Computed values

HfNb2N3 [I4/mmm] / DFT (LDA) (remark: doubtful: it includes the strain energy of another functional's geometry) / ΔHf -1.68 eV/atom
Ti2MoPtSi4 [Pm], pressure: 8 GPa / DFT-PBEsol / electronic DOS in a window of about ±0.2 eV centered on the Fermi energy 0.472 states/eV per atom
BaPbNb2O6 [Fm-3m] / vdW-DF-cx / calculated bandgap energy 0.00 eV
α-zirconium, (0001) biaxial strain, ε = -3.6% / ADP (force field) (remark: without LO-TO splitting) / ω_max(Γ) 175 cm^-1
FeMnB [Ima2] / PET-OMat-S (machine-learned potential) / B0 166 GPa
BiSbI6, isolated sheet / DFT-PBE / wavenumber of the lowest-lying optical phonon at the Brillouin zone centre (negative if imaginary) 26.35 cm^-1
BaCuB2O5 [C2], +3% biaxial strain in the (001) plane / DFT-PBE / net magnetization 0.11 μB/atom
Cs2KInI6 [Fm-3m], -2.4% biaxial strain in the (001) plane / HSE06@PBE / calculated bandgap energy 2.15 eV
ordered GaP0.6As0.4 [Cm] / PBE+D3(BJ) (remark: doubtful: it includes the strain energy of another functional's geometry) / ΔHf -0.35 eV/atom
Ni3SO6 [R3], same cell size and shape as Ni3SeO6 / HSEsol / net magnetization 0.60 μB/atom
VSnS4 [Imma] / hybrid DFT (HSE06) / calculated bandgap energy 0.00 eV
Mo2Si3C5 [P3m1] / MACE-MPA-0 (machine-learned potential) / ΔHf 0.07 eV/atom